Within r²SCAN molecular dynamics, the recoil ejection of SiCl from the surface of Si0.5Ge0.5(100) (2×1), H-capped on every dimer atom, with 1.6 nm⁻² of the H exchanged for Cl (kick along the outward normal to the group SiCl as a whole, which has 3 Si-Ge bonds to the surface and whose Si lies 1.94 Å below the highest atom, 1.22 nm² cell at 0 K, one trajectory after a recoil of 8.05 eV) is found to have a SiCl kinetic energy perpendicular to the surface at 10.32 fs of 7.15 eV, a SiCl kinetic energy perpendicular to the surface at 23.74 fs of 4.93 eV, a SiCl kinetic energy perpendicular to the surface at 36.57 fs of 3.34 eV, a SiCl kinetic energy perpendicular to the surface at 54.17 fs of 2.32 eV, a SiCl kinetic energy perpendicular to the surface at 73.97 fs of 1.64 eV and a SiCl kinetic energy perpendicular to the surface at 98.17 fs of 1.13 eV.